DFT results

Ti-doped 3C-SiC (F-43m) with 3.12% of the Si sites substituted (1.5×10²¹ cm⁻³), periodic array of neutral dopants, at the undoped r2SCAN lattice, no spin-orbit coupling by r2SCAN (remark: not checked against measurements) -> shift of the valence band maximum on doping, referenced to the host atomic cores -0.102 eV, spectral weight retained by the valence band edge 97 %, atom-projected weight of Ti at the valence band edge E_V 2.6 %, CBM shift upon doping, with host-core alignment 0.009 eV, Bloch spectral weight of the CB edge 91 %, proportion of the CBM wavefunction residing on Ti 6.5 %
InAlP₂ (space group P-4m2) with 12.5% of the In atoms replaced by Sn (1.4×10²¹ cm⁻³), ordered alloy, periodic array of neutral dopants, at the undoped r2SCAN lattice, no spin-orbit coupling by TASK on r²SCAN geometries (remark: not checked against measurements; its carriers are neither clearly free nor bound) -> shift of the valence band maximum on doping, referenced to the host atomic cores -0.055 eV, spectral weight retained by the valence band edge 99 %, atom-projected weight of Sn at the valence band edge E_V 1.2 %, spin splitting at the top of the valence band (E_minority − E_majority) 0.025 eV, CBM shift upon doping, with host-core alignment -0.123 eV, Bloch spectral weight of the CB edge 98 %
4H polytype of SiC (P6₃mc) in which manganese occupies 1.56% of the silicon sites (7.6×10²⁰ dopants per cm³), periodic array of neutral dopants, site beside 4 C (quasi-cubic), at the undoped r2SCAN lattice, site symmetry 3m, no spin-orbit coupling by LAK on r²SCAN geometries (remark: not checked against measurements; another form is close in energy, and other methods may prefer it) -> shift of the valence band maximum on doping, referenced to the host atomic cores -0.064 eV, spectral weight retained by the valence band edge 88 %, atom-projected weight of Mn at the valence band edge E_V 1.3 %, spin splitting at the top of the valence band (E_minority − E_majority) 0.027 eV
R3m γ-InSe with 6.25% As_Se (As concentration 1.1×10²¹ cm⁻³), bulk layered crystal, periodic array of neutral dopants, site beside 3 In (in its layer's lower half, along z), at the undoped r2SCAN+rVV10 lattice, site symmetry 3m, no spin-orbit coupling by r²SCAN on r²SCAN+rVV10 geometries (remark: not checked against measurements; another form is close in energy, and other methods may prefer it) -> shift of the valence band maximum on doping, referenced to the host atomic cores 0.223 eV, spectral weight retained by the valence band edge 93 %, atom-projected weight of As at the valence band edge E_V 8.3 %, CBM shift upon doping, with host-core alignment 0.091 eV, Bloch spectral weight of the CB edge 95 %, proportion of the CBM wavefunction residing on As 1.5 %
2H-WSe2 (P63/mmc) with O on 6.25% of the Se sites (2.0×10²¹ cm⁻³), bulk layered crystal, periodic array of neutral dopants, at the undoped r2SCAN+rVV10 lattice, no spin-orbit coupling by TASK on r²SCAN+rVV10 geometries (remark: not checked against measurements) -> shift of the valence band maximum on doping, referenced to the host atomic cores 0.182 eV, spectral weight retained by the valence band edge 84 %, atom-projected weight of O at the valence band edge E_V 7.8 %, CBM shift upon doping, with host-core alignment 0.122 eV, Bloch spectral weight of the CB edge 89 %, proportion of the CBM wavefunction residing on O 1.2 %
ZnTe (F-43m) with Br on 6.25% of the Te sites (1.1×10²¹ cm⁻³), periodic array of neutral dopants, at the undoped r2SCAN+rVV10 lattice, no spin-orbit coupling by HSE06 on r²SCAN geometries (remark: not checked against measurements) -> shift of the valence band maximum on doping, referenced to the host atomic cores -0.128 eV, spectral weight retained by the valence band edge 94 %, atom-projected weight of Br at the valence band edge E_V 1.2 %, CBM shift upon doping, with host-core alignment -0.330 eV, Bloch spectral weight of the CB edge 87 %, proportion of the CBM wavefunction residing on Br 3.8 %
AlN (space group P63mc) with 1.39% Te occupancy of the N sites (6.7×10²⁰ Te atoms per cm³), periodic array of neutral dopants, at the undoped r2SCAN lattice, site symmetry m, no spin-orbit coupling by TASK on r²SCAN geometries (remark: not checked against measurements) -> shift of the valence band maximum on doping, referenced to the host atomic cores -0.113 eV, spectral weight retained by the valence band edge 78 %, atom-projected weight of Te at the valence band edge E_V 3.0 %, spin splitting at the top of the valence band (E_minority − E_majority) 0.010 eV, CBM shift upon doping, with host-core alignment -0.034 eV, Bloch spectral weight of the CB edge 78 %
crystalline AlAs (F-43m) containing 6.25 Ge_As impurities per hundred As sites (1.4×10²¹ cm⁻³), periodic array of neutral dopants, at the undoped r2SCAN lattice, no spin-orbit coupling by r2SCAN (remark: not checked against measurements) -> shift of the valence band maximum on doping, referenced to the host atomic cores 0.283 eV, spectral weight retained by the valence band edge 82 %, atom-projected weight of Ge at the valence band edge E_V 18 %, CBM shift upon doping, with host-core alignment 0.080 eV, Bloch spectral weight of the CB edge 99 %, proportion of the CBM wavefunction residing on Ge 2.2 %
MgZnO2 (Pmc21) with Ce on 6.25% of the Zn sites (1.3×10²¹ cm⁻³), ordered alloy, periodic array of neutral dopants, at the undoped r2SCAN lattice, no spin-orbit coupling by r2SCAN (remark: not checked against measurements; dopant states pin the Fermi level, so the carrier count is an estimate) -> shift of the valence band maximum on doping, referenced to the host atomic cores -0.040 eV, spectral weight retained by the valence band edge 89 %, atom-projected weight of Ce at the valence band edge E_V 0.1 %, spin splitting at the top of the valence band (E_minority − E_majority) 0.000 eV, CBM shift upon doping, with host-core alignment 0.029 eV, Bloch spectral weight of the CB edge 90 %
rutile GeO₂ (P42/mnm) containing 1.5×10²¹ cm⁻³ substitutional Sb on Ge sites (4.17% site fraction), periodic array of neutral dopants, at the undoped r2SCAN lattice, no spin-orbit coupling by TASK on r²SCAN geometries (remark: not checked against measurements) -> shift of the valence band maximum on doping, referenced to the host atomic cores -0.070 eV, spectral weight retained by the valence band edge 99 %, atom-projected weight of Sb at the valence band edge E_V 0.0 %, CBM shift upon doping, with host-core alignment -0.160 eV, Bloch spectral weight of the CB edge 98 %, proportion of the CBM wavefunction residing on Sb 6.7 %
4H polytype of SiC (P6₃mc) in which lead occupies 1.56% of the silicon sites (7.6×10²⁰ dopants per cm³), periodic array of neutral dopants, site beside 4 C (hexagonal), at the undoped r2SCAN lattice, site symmetry 3m, no spin-orbit coupling by LAK on r²SCAN geometries (remark: not checked against measurements; another form is close in energy, and other methods may prefer it) -> shift of the valence band maximum on doping, referenced to the host atomic cores 0.041 eV, spectral weight retained by the valence band edge 87 %, atom-projected weight of Pb at the valence band edge E_V 3.3 %, CBM shift upon doping, with host-core alignment 0.012 eV, Bloch spectral weight of the CB edge 92 %, proportion of the CBM wavefunction residing on Pb 1.0 %
α-Ga2O3 (R-3c) with Cl on 1.04% of the O sites (6.5×10²⁰ cm⁻³), periodic array of neutral dopants, at the undoped r2SCAN lattice, no spin-orbit coupling by TASK on r²SCAN geometries (remark: not checked against measurements) -> shift of the valence band maximum on doping, referenced to the host atomic cores -0.011 eV, spectral weight retained by the valence band edge 98 %, atom-projected weight of Cl at the valence band edge E_V 0.7 %, CBM shift upon doping, with host-core alignment -0.009 eV, Bloch spectral weight of the CB edge 99 %, proportion of the CBM wavefunction residing on Cl 0.5 %
wurtzite CdSe (P63mc) with an In-for-Cd substitution level of 1.39%, 2.4×10²⁰ per cm³, periodic array of neutral dopants, at the undoped r2SCAN+rVV10 lattice, no spin-orbit coupling by LAK on r²SCAN geometries (remark: not checked against measurements) -> shift of the valence band maximum on doping, referenced to the host atomic cores -0.021 eV, spectral weight retained by the valence band edge 99 %, atom-projected weight of In at the valence band edge E_V 0.0 %, CBM shift upon doping, with host-core alignment -0.054 eV, Bloch spectral weight of the CB edge 98 %, proportion of the CBM wavefunction residing on In 2.9 %
2H-MoS2 (P63/mmc) with Br on 1.56% of the S sites (5.8×10²⁰ cm⁻³), bulk layered crystal, periodic array of neutral dopants, at the undoped r2SCAN+rVV10 lattice, site symmetry m, no spin-orbit coupling by LAK on r²SCAN+rVV10 geometries (remark: not checked against measurements; another form is close in energy, and other methods may prefer it) -> shift of the valence band maximum on doping, referenced to the host atomic cores -0.012 eV, spectral weight retained by the valence band edge 99 %, atom-projected weight of Br at the valence band edge E_V 0.2 %, spin splitting at the top of the valence band (E_minority − E_majority) 0.022 eV, CBM shift upon doping, with host-core alignment -0.023 eV, Bloch spectral weight of the CB edge 75 %
AlP (F-43m) with Si on 1.56% of the Al sites (3.8×10²⁰ cm⁻³), periodic array of neutral dopants, at the undoped r2SCAN lattice, no spin-orbit coupling by HSE06 on r²SCAN geometries (remark: not checked against measurements) -> shift of the valence band maximum on doping, referenced to the host atomic cores -0.012 eV, spectral weight retained by the valence band edge 98 %, atom-projected weight of Si at the valence band edge E_V 0.1 %, CBM shift upon doping, with host-core alignment -0.051 eV, Bloch spectral weight of the CB edge 98 %, proportion of the CBM wavefunction residing on Si 2.2 %
CdTe (F-43m) with As on 3.12% of the Te sites (4.5×10²⁰ cm⁻³), periodic array of neutral dopants, at the undoped r2SCAN+rVV10 lattice, no spin-orbit coupling by LAK on r²SCAN geometries (remark: not checked against measurements) -> shift of the valence band maximum on doping, referenced to the host atomic cores 0.079 eV, spectral weight retained by the valence band edge 94 %, atom-projected weight of As at the valence band edge E_V 5.6 %, CBM shift upon doping, with host-core alignment 0.020 eV, Bloch spectral weight of the CB edge 100 %, proportion of the CBM wavefunction residing on As 1.5 %
Re-substituted InGaZnO₄ (R3m, 11.1% of the In sublattice, 1.4×10²¹ cm⁻³), crystal with Ga and Zn in separate layers, periodic array of neutral dopants, at the undoped r2SCAN lattice, no spin-orbit coupling by HSE06 on r²SCAN geometries (remark: not checked against measurements) -> shift of the valence band maximum on doping, referenced to the host atomic cores -0.002 eV, spectral weight retained by the valence band edge 98 %, atom-projected weight of Re at the valence band edge E_V 0.2 %, CBM shift upon doping, with host-core alignment -0.102 eV, Bloch spectral weight of the CB edge 99 %, proportion of the CBM wavefunction residing on Re 1.8 %
ZnO (space group P63mc) with 1.39% Mo occupancy of the Zn sites (5.9×10²⁰ Mo atoms per cm³), periodic array of neutral dopants, at the undoped r2SCAN lattice, site symmetry 3m, no spin-orbit coupling by LAK on r²SCAN geometries (remark: not checked against measurements) -> shift of the valence band maximum on doping, referenced to the host atomic cores -0.010 eV, spectral weight retained by the valence band edge 90 %, atom-projected weight of Mo at the valence band edge E_V 0.1 %, spin splitting at the top of the valence band (E_minority − E_majority) 0.002 eV, CBM shift upon doping, with host-core alignment -0.018 eV, Bloch spectral weight of the CB edge 98 %
bulk ZnTe (F-43m) in which 1.56% of the zinc sites are occupied by indium (impurity density 2.8×10²⁰ cm⁻³), periodic array of neutral dopants, at the undoped r2SCAN+rVV10 lattice, no spin-orbit coupling by LAK on r²SCAN geometries (remark: not checked against measurements) -> shift of the valence band maximum on doping, referenced to the host atomic cores 0.001 eV, spectral weight retained by the valence band edge 99 %, atom-projected weight of In at the valence band edge E_V 0.2 %, spin splitting at the top of the valence band (E_minority − E_majority) 0.006 eV, CBM shift upon doping, with host-core alignment -0.019 eV, Bloch spectral weight of the CB edge 68 %
bulk InSb (F-43m) in which 6.25% of the antimony sites are occupied by tellurium (impurity density 9.0×10²⁰ cm⁻³), periodic array of neutral dopants, at the undoped r2SCAN+rVV10 lattice, no spin-orbit coupling by HSE06 on r²SCAN geometries (remark: not checked against measurements) -> shift of the valence band maximum on doping, referenced to the host atomic cores -0.113 eV, spectral weight retained by the valence band edge 98 %, atom-projected weight of Te at the valence band edge E_V 3.1 %, CBM shift upon doping, with host-core alignment -0.149 eV, Bloch spectral weight of the CB edge 99 %, proportion of the CBM wavefunction residing on Te 2.4 %
Pb-substituted InGaZnO₄ (R3m, 25% of the Zn sublattice, 3.1×10²¹ cm⁻³), crystal with Ga and Zn in separate layers, periodic array of neutral dopants, at the undoped r2SCAN lattice, site symmetry m, no spin-orbit coupling by TASK on r²SCAN geometries (remark: not checked against measurements; the host is distorted throughout the cell) -> shift of the valence band maximum on doping, referenced to the host atomic cores -0.318 eV, spectral weight retained by the valence band edge 80 %, atom-projected weight of Pb at the valence band edge E_V 1.0 %
In2O3 (Ia-3) with P on 6.25% of the In sites (1.9×10²¹ cm⁻³), periodic array of neutral dopants, site beside 6 O, at the undoped r2SCAN lattice, site symmetry 2, no spin-orbit coupling by HSE06 on r²SCAN geometries (remark: not checked against measurements; the host is distorted throughout the cell; its carriers just fill a band of the ordered array, and might be free in a random alloy) -> shift of the valence band maximum on doping, referenced to the host atomic cores -0.208 eV, spectral weight retained by the valence band edge 54 %, atom-projected weight of P at the valence band edge E_V 0.1 %, CBM shift upon doping, with host-core alignment -0.528 eV, Bloch spectral weight of the CB edge 84 %, proportion of the CBM wavefunction residing on P 1.2 %
2H polytype of WSe₂ (P63/mmc) with bromine replacing 6.25% of the selenium (2.0×10²¹ dopant atoms per cm³), bulk layered crystal, periodic array of neutral dopants, at the undoped r2SCAN+rVV10 lattice, no spin-orbit coupling by HSE06 on r²SCAN+rVV10 geometries (remark: not checked against measurements) -> shift of the valence band maximum on doping, referenced to the host atomic cores -0.083 eV, spectral weight retained by the valence band edge 96 %, atom-projected weight of Br at the valence band edge E_V 0.4 %, CBM shift upon doping, with host-core alignment -0.291 eV, Bloch spectral weight of the CB edge 82 %, proportion of the CBM wavefunction residing on Br 3.8 %
InAlP2 (P-4m2) with Zn on 12.5% of the Al sites (1.4×10²¹ cm⁻³), ordered alloy, periodic array of neutral dopants, at the undoped r2SCAN lattice, no spin-orbit coupling by LAK on r²SCAN geometries (remark: not checked against measurements) -> shift of the valence band maximum on doping, referenced to the host atomic cores 0.139 eV, spectral weight retained by the valence band edge 95 %, atom-projected weight of Zn at the valence band edge E_V 2.8 %, CBM shift upon doping, with host-core alignment 0.124 eV, Bloch spectral weight of the CB edge 98 %, proportion of the CBM wavefunction residing on Zn 1.7 %